Simulation summary

crystal, system, functional, remark, result
β-Si3N4(0001) with 6.0 OH and 6.0 NH per nm², "ordered monolayer of the aminosilane C11H19NSi (O-H* + R-SiMe2(NMe2) → O-SiMe2R* + HNMe2, R = benzyl), 2 molecules per nm², 1 per cell", r2SCAN+rVV10 on rev-vdW-DF2 geometries, "not checked against measurements; the uncoated surface has a lower, rebuilt form", reaction energy per molecule relative to the uncoated surface and gas-phase molecules (negative = favorable) -1.16 eV
(101) face of alpha-cristobalite SiO2 carrying 4.9 hydroxyls per square nanometre as single silanols, "F atom (in HF, which has no bond to the surface; bonded to H; accepting 2 H bonds from O, donating an H bond to O) of reacted atomic F (turned into HF (with H from the slab, with no bond to the surface)), coverage 0.61 per nm²", r2SCAN+rVV10, other products may be lower, fluorine–hydrogen bond length 0.97 Å; shortest d(H···A) of the accepted O–H···A hydrogen bonds 1.81 Å; d(H···O) of the donated H-bond 1.53 Å; height h above the top non-H atom of the adsorbate-free slab 0.9 Å